r²SCAN run on cubic diamond (C), complex formed by a substitutional Be impurity and a substitutional Be impurity, in its lowest form at each charge finished: lowest eigenvalue of the elastic dipole tensor in charge state 0 (positive for lattice expansion) = 1.9 eV, middle principal value of the elastic dipole tensor Pij at q = 0 (positive = expands the crystal) = 25.6 eV, largest eigenvalue of the defect force-dipole tensor at charge 0 (positive when the defect expands the lattice) = 25.6 eV
r²SCAN run on quartz (SiO2) in P3_221, No. 154, complex formed by an interstitial Na atom and a Ga-for-Si substitution, in its lowest form at each charge (remark: not checked against measurements) finished: defect relaxation volume for q = 0 = 25.9 Å³, dE_f/dε for biaxial strain in the (001) plane, tension positive, q = 0 = -139 meV/%, dE_f/dε for uniaxial stress ∥ [100] (ε > 0 in tension, q = 0, min. over orientations) = -90 meV/%, strain sensitivity of the defect formation energy under [100] uniaxial tensile stress, signed maximum over orientations (q = 0) = -38 meV/%
rev-vdW-DF2 run on InAs(110) (bare), band of the symmetric N-C stretch of CH3 bonded to N (one mode per cell) at the reacting site after the step SiMe3(NMe2) → SiMe3* + NMe2*, 1.6 nm² cell (remark: the product may have lower forms) finished: average length of the stretching bonds = 1.448 Å
ωB97M-V/SMD//B3LYP-D4 run on the third transition state in the aqueous cleavage of the Zr-O bond of Zr(OH)3-OZr(OH)3 (a cluster model of ZrO2) by H3PO4, 3 further explicit waters, etchant at 1 mol/L, a path on which the metal first binds the new group; at this point: Zr-O breaks finished: WBI of the Zr–O bond to the leaving group = 0.09, charge of the central Zr in Knizia's intrinsic atomic orbital scheme = 1.76 e, leaving O atom charge (IAO) = -0.82 e
r²SCAN run on GaSb (F-43m) with Ge on 6.25% of the Ga sites (1.1×10²¹ cm⁻³), periodic array of neutral dopants, at the undoped r2SCAN+rVV10 lattice, no spin-orbit coupling (remark: not checked against measurements) finished: EV(doped) − EV(undoped) with the host cores aligned = -0.068 eV, spectral weight retained by the valence band edge = 99 %, germanium character of the valence band edge = 1.1 %, shift of the conduction band minimum on doping, referenced to the host atomic cores = -0.274 eV, CBM spectral weight = 82 %, Ge contribution to the conduction band minimum = 8.3 %
r²SCAN run on monoclinic HfO2, complex formed by an O vacancy defect and an Al-for-Hf substitution, on the O site with 4 Hf neighbours at a mean 2.20 Å, net spin 0 μB at charge -1 and 1 μB at charge -2 (remark: the pair isn't bound at some charges; one charge would lose its carrier to a band; such barriers missed their lab check, and real ones can be far lower) finished: Eb,n (classical, CC diagram, q = -1 before capture) = 0.25 eV
r2SCAN+rVV10 run on OH/Si(111) at 1 ML coverage (one OH atop each surface Si), gain peak (mostly the O-H stretch of OH bonded to Si) in the infrared difference spectrum (after less before, reacting groups only, field normal to the surface, 20 cm-1 line width) of the step O-H* + HfCl4 → O-HfCl3* + HCl, 1.2 nm² cell (remark: an idealized termination; the product may have lower forms) finished: harm. freq. = 3787 cm⁻¹
PBE0-D3(BJ)/SMD//B3LYP-D4 run on the aqueous cleavage of the Si-O bond of Si(CH3)(OH)2-OSiH3 (a cluster model of a low-k organosilicate) by HF2⁻, 2 further explicit waters, etchant at 1 mol/L, associative path (remark: this method missed its lab check; the change with temperature is unreliable) finished: log₁₀(k_TST/s⁻¹) per bond (80 °C, [etchant] = 1 M) = 2.5
rev-vdW-DF2//r2SCAN+rVV10 run on α-AlF3(11-20) surface, reaction AlBr2* + F* → Al vacancy + AlFBr2(g) at a top Al atom (originally bonded to 5 F), 1.39 nm² cell (remark: not checked against measurements; a state may be metastable) finished: E_des(etch product) = 2.91 eV
RPBE//r2SCAN+rVV10 run on restructured clean m-ZrO2(001) after adsorption of 8.4 HF molecules per nm², removal of one surface atom as ZrF4(g), 1.07 nm² cell (remark: not checked against measurements; a rebuilt layer, which a real surface needn't reach; an upper bound) finished: removal energy at the easiest site found, with any ligands taken from the surface = 0.94 eV
HSE run on ordered Mg0.75Cd0.25Te in P-43m, No. 215, Sn-for-Cd substitution, an ordered alloy finished: luminescence band width at room temperature for capture of an electron by the defect with charge +1 = 0.35 eV
r2SCAN+rVV10 run on hydroxyl-covered β-Ga2O3(010) surface bearing 5.8 terminal and 5.8 bridging OH groups nm⁻², reaction O-H* + Zr(NMe2)4 → O-Zr(NMe2)3* + HNMe2 (first ligand exchange), 1.37 nm² cell (remark: this method missed its lab check on barriers; a barrierless path may exist; a surface atom is also pulled from its site; other bonds change too; the path ends above the lowest product, and the step's own rise may be far lower) finished: Ea,overall incl. desorption (largest energy increase from any state to a later one) = 0.97 eV
GGA-PBEsol run on β-Si3N4(0001) with 6.0 NH2/nm² and 6.0 NH/nm², band of the twist of NH2 bonded to Hf and Si (the highest in wavenumber of 3 such; one mode per cell) at the reacting site after the step N-H* + HfBr4 → N-HfBr3* + HBr, 1.5 nm² cell (remark: such values missed their lab check in r2SCAN+rVV10; the product may have lower forms) finished: harm. freq. = 925 cm⁻¹
r2SCAN on r2SCAN+rVV10 geometries run on bare CoSi2(111), ending in a Si-Co-Si trilayer, W atom (in Cl5W; bonded to 5 Cl, and to Co and Si of the surface) of reacted WCl6 (split into Cl5W (on Co and Si) and Cl (on Si)), coverage 0.91 per nm² (remark: other products may be lower) finished: ground-state partial charge on W from Bader analysis = 1.81 e, W Bader charge (core-hole state, incl. hole charge) = 1.32 e, core-hole-induced increase in the adsorbate's Bader electron count (overestimates CT) = 1.29
rev-vdW-DF2 run on reaction Hf(CH3)2(Cp)* → Hf(CH3)(Cp)* + CH3* on Hf/N-terminated HfN(100) (remark: the saddle has no imaginary mode on a rigid slab) finished: length of the breaking Hf-C bond in the transition state = 3.45 Å, net QTAIM charge on the adsorbate in the transition state = -0.66 e, zero-point energy correction to the forward activation energy = -0.05 eV
GGA-PBEsol run on polar orthorhombic (Pca21) ZrO2 with Y on 3.12% of the cation sites and Cl on 1.56% of the anion sites, stress-free, one quasi-random Zr31YO63Cl cell, uniform polarization reversal with oxygen crossing the cation planes, through Pbcm (remark: not checked against measurements) finished: barrier height for polarization switching = 128.1 meV per formula unit, relative energy of the reversed state (initial state = 0, dopants not redistributed) = 5.0 meV per formula unit, Ps along c (ΔP/2) = 64.3 μC/cm²
r2SCAN molecular dynamics run on WS2, primary knock-on tungsten atom, 2H polytype, bonded to 6 S, 150-atom cell at 0 K, at r2SCAN+rVV10's lattice, kicked about 3° off [0001], 48° from pointing at a bonded neighbour, on a line that passes 0.2 Å from the S atom 4.7 Å ahead finished: max. KE of any other atom (E_PKA = 6.91 eV) = 0.6 eV, max. KE of any other atom (E_PKA = 11.9 eV) = 1.0 eV, max. KE of any other atom (E_PKA = 14.3 eV) = 2.7 eV, max. KE of any other atom (E_PKA = 15.7 eV) = 1.3 eV, max. KE of any other atom (E_PKA = 17.2 eV) = 1.4 eV
LAK on r2SCAN geometries run on non-crystalline In–Ga–Zn oxide with [In]:[Ga]:[Zn] = 1:4:1, Ga atom (bonded to 4 O; 3.82 Å from the defect) at an O vacancy (charge 0; the missing O was bonded to 3 Ga; nearest metals Ga at 1.2 Å, Ga at 1.7 Å, Ga at 3.0 Å, Zn at 3.1 Å and Ga at 3.5 Å) (remark: such values missed their lab check; a learned potential made the glass) finished: ⁷¹Ga quadrupolar coupling constant C_Q = 20.6 MHz
HSE run on corundum (Al2O3), complex formed by a Zn-for-Al substitution and an Y-for-Al substitution, charge 0, spin 1/2, about C1 symmetry, nucleus: Al with 6 O at 1.85 to 1.96 Å, 1.92 Å from the atom with the most spin (remark: the isotropic part lacks core polarization) finished: ²⁷Al isotropic hyperfine coupling constant = -16.6 MHz, ²⁷Al anisotropic hyperfine constant b (A∥ = a + 2b) = 1.34 MHz
PBEsol ΔSCF on HSE06 geometries run on Si3N4 on the polar faces of Al0.25Ga0.75N, N atom (bonded to 2 Si at 1.64 to 1.66 Å with an angle of 152°; 0.0 Å from the defect's centre; 3.5 Å into the amorphous Si3N4 from the interface at the N face (000-1) of Al0.25Ga0.75N) at an N dangling bond (backed by two Si) (charge -1; 3.5 Å into the amorphous Si3N4 from the interface at the N face (000-1) of Al0.25Ga0.75N) in a stack (remark: atoms' shifts narrowly missed their lab check; one small model of the interface) finished: XPS binding-energy shift of N 1s from the same atom's defect-free value = -2.38 eV, N 1s chemical shift due to initial-state effects, relative to the same atom in the defect-free system = -2.00 eV, core-hole screening contribution to the N 1s shift with respect to the same atom in the absence of the defect = -0.38 eV
HSE06 on r2SCAN geometries run on amorphous In-Zn oxide (In:Zn = 5:1), Zn atom (bonded to 4 O; 2.52 Å from the defect) at interstitial H (charge -1; as a hydroxyl; nearest metals Zn at 2.5 Å, In at 2.6 Å, In at 2.9 Å, In at 2.9 Å and In at 3.0 Å) (remark: such values missed their lab check; a learned potential made the glass; it may ionize in a larger cell; metals trap two of the electrons, and in HSE06 such forms are almost never as stable as charge +1) finished: ⁶⁷Zn quadrupolar coupling constant C_Q = 41.7 MHz
HISS run on H interstitial in amorphous In-Ga-Mg-O (In:Ga:Mg = 1:1:1), 154-atom sample no. 1 (remark: a learned potential made the glass; the activation energy is too high, to judge by measurements on In-Ga-Zn oxides; corrected for the glass's own relaxation) finished: activation energy for long-range migration out of the deepest trap site, charge +1 = 1.77 eV
RPBE ΔSCF on r2SCAN+rVV10 geometries run on pristine copper (100) substrate, C atom (bonded to H and 2 C, and to Cu of the surface) of intact adsorbed acetylacetone (enol), coverage 0.99 per nm² (remark: not checked against measurements) finished: core-level C 1s binding-energy shift (relative to C bonded to H and 2 C in gaseous Hacac, after adding the adsorbate-free surface's work function) = -1.54 eV
r²SCAN run on cubic BN (F-43m) doped with Sn on 6.25% of the B sites (5.3×10²¹ cm⁻³), periodic array of neutral dopants, at the undoped r2SCAN lattice, no spin-orbit coupling (remark: the same calculation in HSE06 missed its lab check) finished: computed energy gap change of the dopant-free host with an equal number of excess electrons in a homogeneous neutralizing background = -0.047 eV, optical effective mass m*_opt of the dopant-free host with as many extra electrons and a uniform neutralizing background = 0.478 m0, unscreened ħω_p (undoped host, same electron count, jellium background) = 3.91 eV
HSE06 on r2SCAN geometries run on amorphous InGaZnO4 (cooled at 270 K/ps), Ga atom (bonded to 4 O; 3.77 Å from the defect) at interstitial H (charge +1; as a hydroxyl; nearest metals Zn at 2.6 Å, In at 2.6 Å, In at 2.7 Å, Zn at 2.9 Å and Ga at 3.2 Å) (remark: such values missed their lab check; a learned potential made the glass; includes a lasting rearrangement of the glass) finished: ⁷¹Ga quadrupolar coupling constant C_Q = -13.4 MHz
r2SCAN-D4/SMD//B3LYP-D4 with 12 explicit outer waters run on aqueous half-reaction [Ru(NH3)5(H2O)2]⁴⁺ + e⁻ ⇌ [Ru(NH3)5(H2O)]³⁺ + H2O (remark: the method's mean absolute error on like measurements is 0.30 V) finished: standard reduction potential E° versus the standard hydrogen electrode = 1.59 V
LAK on r2SCAN geometries run on amorphous In-Ga-Zn oxide (In:Ga:Zn = 4:1:1), O atom (bonded to 3 In and 1 Zn at 2.02 to 2.28 Å), defect-free, quenched sample 6 (remark: such values missed their lab check; a learned potential made the glass) finished: C_Q(¹⁷O) = 2.51 MHz
harmonic transition-state theory on optB88-vdW//rev-vdW-DF2 run on SiH2I2* → SiH2I* + I* on the Si-terminated TaSi2(10-12) surface with 7.9 CH3/nm² preadsorbed, 1.53 nm² cell (remark: the same calculation in rev-vdW-DF2 missed its lab check on clean surfaces' barriers; the surface itself rearranges; an adsorbed state may be short-lived; it may split as it lands; the layer has a lower arrangement that the search missed; a lower path, on which other bonds change too, may exist; the barrier may be too low, as DFT didn't follow the whole path) finished: base-10 logarithm of the forward reaction rate constant in s⁻¹ at 200 °C = -9.1, base-10 logarithm of the forward reaction rate constant in s⁻¹ at 300 °C = -5.4, base-10 logarithm of the forward reaction rate constant in s⁻¹ at 400 °C = -2.8
LAK on r2SCAN+rVV10 geometries run on 2H-WSe2 (P63/mmc) substitutionally doped with technetium to 6.7×10²⁰ cm⁻³ (4.17% of the tungsten sites), bulk layered crystal, periodic array of neutral dopants, at the undoped r2SCAN+rVV10 lattice, site symmetry mm2, no spin-orbit coupling (remark: not checked against measurements; another form is close in energy, and other methods may prefer it) finished: energy shift of the lowest minority-spin split CBM level relative to the undoped host = -0.130 eV, spectral weight (SW) of the lowest-energy minority-spin level arising from CBM splitting = 39 %, minority-spin CB edge shift (doped − undoped), second-lowest split level = 0.018 eV, CBM spectral weight in the second lowest of its split levels (minority spin) = 43 %, minority-spin shift of the third-lowest conduction-band-edge sublevel upon doping = 0.197 eV, spectral weight of the third-lowest component of the split conduction band edge, spin minority = 10 %
PBEsol on r2SCAN+rVV10 geometries run on shorted capacitor of wurtzite Al0.67Sc0.33N (0001) on Pt(111) and under Ti(0001), 8 cation planes thick, ordered alloy with zigzag chains of the rarer cation, fcc Pt and hcp Ti strained to fit the film, single domain, polarized away from the top interface (remark: the same calculation in HSE06 missed its lab check; an electrode reconstructed; an interface reacted) finished: electron Schottky barrier height with polarization pointing away from the interface = 0.88 eV, electron Schottky barrier height with polarization pointing toward the interface = 1.96 eV, hole Schottky barrier height with polarization pointing away from the interface = 2.13 eV, EF − EV at the interface that the polarisation points towards = 1.05 eV
B3LYP-D4/C-PCM run on first transition state of Ta-O bond breaking in the aqueous etching of Ta2O5 by H3PO4 (modeled with the TaO(OH)2-OTaO(OH)2 cluster), no further explicit waters, etchant at 1 mol/L, a path on which the metal first binds the new group; at this point: Ta-O forms finished: d(Ta–O) for the bond to the leaving group = 1.923 Å, absolute value of the imaginary frequency = 30 cm⁻¹, length of the partially formed Ta-O bond = 3.388 Å, entering group–reaction centre–leaving group angle = 70 degrees
r2SCAN with half a core hole run on non-crystalline In–Ga–Zn oxide with [In]:[Ga]:[Zn] = 1:3:2, O atom (neighbours Ga at 1.86 Å (which has 4 O), Zn at 1.94 Å (4 O), In at 2.14 Å (5 O)), defect-free, quenched sample 5, 1 eV broadening, energy scale calibrated to ZnO's measured peak (remark: not checked against measurements; a learned potential made the glass) finished: O K-edge absorption cross section at the 1st of 3 peaks = 0.99 Mb, σ_peak (O K-edge, 2nd of 3 peaks) = 1.16 Mb, photoabsorption cross-section σ at the 3rd of 3 O K-edge peaks = 0.47 Mb